DFT results

r²SCAN with HSE06 band edges gives a Cr atom occupying a Zn lattice site (Cr_{Zn}) in ordered Cd0.8Zn0.2S (space group R3m) (remark: further charges may be stable) a full width at half maximum of the emission band at 300 K for electron capture at charge +1 of 0.39 eV. r²SCAN gives the (100) facet of B10FeTh2 (space group Pbam) (terminated by B over Fe and, on the other side, terminated by B over B and ThB2) an average surface energy of 2.71 J/m2 and a tensile surface stress averaged over both faces and all in-plane directions of 2.0 N/m. r²SCAN+rVV10 predicts that the (102) facet of C14H14Cl2N4Pb (space group P2/c) (terminated by H over H and CH2Cl) has a shift of the outer H atoms toward the vacuum, relative to the slab midplane of 0.03 Å. r²SCAN with HSE06 band edges predicts that an Al atom occupying a Hf lattice site (Al_{Hf}) in ordered Hf0.75Zr0.25O2 (space group P1) (on the 1a site, fractional coordinates 0, 0, 0) (remark: further charges may be stable) has a full width at half maximum of the emission band at 300 K for electron capture at charge 0 of 0.72 eV.